First-principles data

| crystal | system | functional | remark | adsorption energy before reaction (negative if bound) [eV] | energy change on going from the separated reactants to the separated products [eV] | energy of reaction from isolated reactants to adsorbed products, before any product desorbs [eV] | E_des of the gaseous product [eV] |
|---|---|---|---|---|---|---|---|
| α-cristobalite SiO2(101) with single silanols (one OH per surface Si) at 4.9 per nm² | reaction O-MoCl4* + BEt3 → O-MoEtCl3* + BEt2Cl (ligand swap with a co-reactant; following O-H* + MoCl5 → O-MoCl4* + HCl; the grafted Mo is bonded to one O of the surface), 1.63 nm² cell | r2SCAN+rVV10 | not checked against measurements | -0.43 | -0.18 | -0.39 | 0.21 |